DFT (PBE) run on MoCrCN (space group P3m1), bismuth atom occupying a molybdenum lattice site (BiMo), substituted fraction x = 1/9 finished: density of states N(E) averaged over approximately EF ± 0.4 eV = 0.487 states/eV per atom, spin polarization near the Fermi level = 3.40 %, total spin magnetic moment of the cell = 2.061 μB, largest local spin magnetic moment μ_spin = 1.783 μB
r2SCAN meta-GGA run on A15 GaMo3, aluminum atom occupying a gallium lattice site (AlGa), substituted fraction x = 1/8 finished: density of states N(E) averaged over approximately EF ± 0.4 eV = 0.422 states/eV per atom
PBE+D3(BJ) run on MoW2NbSe8 (space group Pmm2), chlorine atom occupying a selenium lattice site (ClSe) (next to 2 Mo and 1 W), substituted fraction x = 1/16 (remark: doubtful: the average over energy may be far from the value at the Fermi level itself, and can even change the other way) finished: density of states N(E) averaged over approximately EF ± 0.4 eV = 0.316 states/eV per atom
r2SCAN+D3(BJ) run on In12Te15Se (space group R3m) finished: density of states N(E) averaged over approximately EF ± 0.4 eV = 0.220 states/eV per atom